DFT results

NpSe [Fm-3m] | HSE06 | theoretical band gap 0.0 eV
Sr2CrO3 [Immm, No. 71] | PBEsol | theoretical band gap 0.0 eV